| Compound | Symmetry | Theory | Remark | Result |
|---|---|---|---|---|
| Ca₂BiGaO₆ | P2₁/c | r2SCAN with HSE06 band edges | - | p-type Fermi-level pinning energy relative to the valence band maximum 1.66 eV; n-type doping limit below the CBM 0.06 eV |
| MgTi₂O₂(PO₄)₂ | P2₁/c | r2SCAN with HSE06 band edges | only lower bounds | p-type Fermi-level pinning energy relative to the valence band maximum 1.92 eV; n-type doping limit below the CBM 0.35 eV |
| ZnBeGe₂N₄ | I-4 | r2SCAN with HSE06 band edges | - | p-type Fermi-level pinning energy relative to the valence band maximum 1.40 eV; n-type doping limit below the CBM 0.71 eV |
| InGa₂As₃ | Cc | r2SCAN+rVV10 with HSE06 band edges | - | p-type Fermi-level pinning energy relative to the valence band maximum -0.77 eV; n-type doping limit below the CBM -0.55 eV |
| ν-samarium borate | - | r2SCAN with HSE06 band edges | only lower bounds | p-type Fermi-level pinning energy relative to the valence band maximum 1.29 eV |
| MgHf2O5 | Cmcm | r2SCAN with HSE06 band edges | - | p-type Fermi-level pinning energy relative to the valence band maximum 2.19 eV; n-type doping limit below the CBM 0.74 eV |
| AgCuAl₂Se₄ | I-42m | r2SCAN with HSE06 band edges | only lower bounds | p-type Fermi-level pinning energy relative to the valence band maximum -0.27 eV; n-type doping limit below the CBM 0.83 eV |
| orthorhombic tin monoselenide | Pnma | r2SCAN+rVV10 with HSE06 band edges | - | p-type Fermi-level pinning energy relative to the valence band maximum -0.40 eV; n-type doping limit below the CBM -0.04 eV |
| MgZnO2 | Pmc21 | r2SCAN with HSE06 band edges | - | p-type Fermi-level pinning energy relative to the valence band maximum 0.26 eV; n-type doping limit below the CBM -1.14 eV |
| CaNb₂O₄ | Pbcm | r2SCAN with HSE06 band edges | - | p-type Fermi-level pinning energy relative to the valence band maximum -1.20 eV; n-type doping limit below the CBM 0.35 eV |
| Cu₂MgO₄ | I4₁/a | r2SCAN with HSE06 band edges | only lower bounds | p-type Fermi-level pinning energy relative to the valence band maximum 0.55 eV; n-type doping limit below the CBM -1.11 eV |
| sellaite (magnesium fluoride) | - | r2SCAN with HSE06 band edges | only lower bounds | p-type Fermi-level pinning energy relative to the valence band maximum -0.33 eV |
| AgIr(SO₄)₂ | C2/m | r2SCAN with HSE06 band edges | only lower bounds | p-type Fermi-level pinning energy relative to the valence band maximum -0.58 eV |
| CaC2 | I4/mmm | r2SCAN with HSE06 band edges | - | p-type Fermi-level pinning energy relative to the valence band maximum 2.58 eV; n-type doping limit below the CBM -1.50 eV |
| tetradymite-type Bi₂Te₂Se | R-3m | r2SCAN+rVV10 with HSE06 band edges | - | p-type Fermi-level pinning energy relative to the valence band maximum -0.09 eV; n-type doping limit below the CBM -0.24 eV |
| SrLa₂S₂F₄ | I4/mmm | r2SCAN with HSE06 band edges | only lower bounds | p-type Fermi-level pinning energy relative to the valence band maximum 0.80 eV; n-type doping limit below the CBM -0.48 eV |
| RuPS | P2₁/c | r2SCAN with HSE06 band edges | - | p-type Fermi-level pinning energy relative to the valence band maximum 0.54 eV; n-type doping limit below the CBM 0.17 eV |
| CsNb4Br11 | Pmma | r2SCAN+rVV10 with HSE06 band edges | - | p-type Fermi-level pinning energy relative to the valence band maximum -1.20 eV; n-type doping limit below the CBM -0.24 eV |
| delta′-strontium metasilicate | - | r2SCAN with HSE06 band edges | only lower bounds | p-type Fermi-level pinning energy relative to the valence band maximum 1.19 eV; n-type doping limit below the CBM 0.99 eV |
| Hf₂ZrPt₄Sb₄ | I-42m | r2SCAN with HSE06 band edges | - | p-type Fermi-level pinning energy relative to the valence band maximum 0.28 eV; n-type doping limit below the CBM -0.04 eV |
| BiCuS2 | Pnma | r2SCAN+rVV10 with HSE06 band edges | - | p-type Fermi-level pinning energy relative to the valence band maximum -0.04 eV; n-type doping limit below the CBM 0.31 eV |
| tetragonal double perovskite Sr₂GaSbO₆ | - | r2SCAN with HSE06 band edges | - | p-type Fermi-level pinning energy relative to the valence band maximum 1.50 eV; n-type doping limit below the CBM -0.22 eV |
| potassium triniobate | Cmcm | r2SCAN with HSE06 band edges | - | p-type Fermi-level pinning energy relative to the valence band maximum 1.84 eV |
| LaSiP3 | P21/c | r2SCAN with HSE06 band edges | - | p-type Fermi-level pinning energy relative to the valence band maximum -0.45 eV; n-type doping limit below the CBM -0.50 eV |
| Cu₂SiTe₃ | Cc | r2SCAN+rVV10 with HSE06 band edges | - | p-type Fermi-level pinning energy relative to the valence band maximum -0.70 eV; n-type doping limit below the CBM 0.59 eV |
| Ag₂Ti₄O₉ | C2/m | r2SCAN with HSE06 band edges | - | p-type Fermi-level pinning energy relative to the valence band maximum 0.97 eV; n-type doping limit below the CBM 1.93 eV |
| Sr₆SeS₅ | C2/m | r2SCAN+rVV10 with HSE06 band edges | - | p-type Fermi-level pinning energy relative to the valence band maximum -0.33 eV; n-type doping limit below the CBM -1.43 eV |
| La₄Zr₃O₁₂ | P1 | r2SCAN with HSE06 band edges | - | p-type Fermi-level pinning energy relative to the valence band maximum 1.57 eV; n-type doping limit below the CBM 1.49 eV |
| Ca₆SnO₈ | Fm-3m | r2SCAN with HSE06 band edges | - | p-type Fermi-level pinning energy relative to the valence band maximum 1.91 eV; n-type doping limit below the CBM 0.51 eV |
| BaAgSeF | P4/nmm | r2SCAN with HSE06 band edges | - | p-type Fermi-level pinning energy relative to the valence band maximum -0.63 eV; n-type doping limit below the CBM 0.93 eV |
| Ag₃NbS₄ | P-43m | r2SCAN+rVV10 with HSE06 band edges | - | p-type Fermi-level pinning energy relative to the valence band maximum 0.20 eV; n-type doping limit below the CBM 0.86 eV |
| Zn4Se3S | R3m | r2SCAN with HSE06 band edges | - | p-type Fermi-level pinning energy relative to the valence band maximum -0.51 eV; n-type doping limit below the CBM -0.09 eV |